Calculated properties

Q: What does r2SCAN+rVV10 give for a cobalt adatom on platinum (111) (remark: this method missed its lab check on barriers)?
A: The lowest hopping diffusion barrier is 0.159 eV.

Q: What does r2SCAN+rVV10 give for a lone Ru adatom on the Mo-alloyed Ta(110) surface, with Mo in 25% of top-layer sites (remark: not checked against measurements; the added element's arrangement is assumed)?
A: The lowest hopping diffusion barrier is 0.825 eV.

Q: What does r2SCAN+rVV10 give for an W adatom on W(211) (remark: this method missed its lab check on barriers; the program warned about an electronic state; the slab's magnetism may be an artefact)?
A: The lowest hopping diffusion barrier is 0.846 eV, the adatom migration barrier for hopping in the second most favourable direction is 3.075 eV and the activation energy for adatom exchange with a surface atom is 1.927 eV.

Q: What does r2SCAN+rVV10 give for a manganese adatom on copper (100) (remark: this method missed its lab check on barriers)?
A: The lowest hopping diffusion barrier is 0.414 eV and the activation energy for adatom exchange with a surface atom is 1.008 eV.

Task: estimate the GGA-PBEsol result for a single Mo adatom supported on a MoS2 monolayer sheet (remark: the same calculation in r2SCAN+rVV10 missed its lab check on barriers; assumes that the spin changes freely along the path; functionals disagree on its spin).
Answer: lowest hopping diffusion barrier 0.826 eV

Q: What does GGA-PBEsol give for a single Cu adatom on Mo(110) with Sn in a quarter of its top layer (remark: not checked against measurements; the added element's arrangement is assumed)?
A: The lowest hopping diffusion barrier is 0.697 eV.

Task: estimate the r2SCAN+rVV10 result for one Ir adatom on the Ru(0001) surface biaxially compressed by 3% (remark: not checked against measurements).
Answer: lowest hopping diffusion barrier 0.397 eV

Q: What does r2SCAN+rVV10 give for Cu/Ir(111) (single Cu adatom, 0.25 ML S) (remark: not checked against measurements; the added element's arrangement is assumed)?
A: The lowest hopping diffusion barrier is 0.304 eV.

Task: estimate the r2SCAN+rVV10 result for a single H adatom on bare Ti-terminated TiN(111) (remark: this method missed its lab check on barriers; the program warned about an electronic state; the slab's magnetism may be an artefact).
Answer: lowest hopping diffusion barrier 0.395 eV

Q: What does RPBE give for a single Al adatom on Ag(111) (remark: the same calculation in r2SCAN+rVV10 missed its lab check on barriers)?
A: The lowest hopping diffusion barrier is 0.049 eV.

Q: What does RPBE give for a single Rh adatom on Rh(111) with Co in a quarter of its top layer (remark: not checked against measurements; the added element's arrangement is assumed)?
A: The lowest hopping diffusion barrier is 0.397 eV.

Q: What does r2SCAN+rVV10 give for a phosphorus adatom on cobalt (0001) (remark: this method missed its lab check on barriers; the program warned about an electronic state)?
A: The lowest hopping diffusion barrier is 0.092 eV.

Task: estimate the rev-vdW-DF2 result for one C atom adsorbed on the Ta-terminated side of a clean θ-TaN(0001) slab (remark: the same calculation in r2SCAN+rVV10 missed its lab check on barriers).
Answer: lowest hopping diffusion barrier 0.570 eV

Task: estimate the GGA-PBEsol result for a single Ag adatom on Si(100)-(2×1), with one Cl on each dimer atom (remark: the same calculation in r2SCAN+rVV10 missed its lab check on barriers).
Answer: lowest hopping diffusion barrier 0.152 eV and adatom migration barrier for hopping in the second most favourable direction 0.458 eV

Q: What does r2SCAN+rVV10 give for a silver adatom on titanium (0001) (remark: this method missed its lab check on barriers)?
A: The lowest hopping diffusion barrier is 0.040 eV.